{"formula": "Sn2In4Ag2Au3Cu", "sg": "Fmm2, orthorhombic", "xc": "PET-OMAD-S (machine-learned potential)", "bulk modulus B0 [GPa]": 74}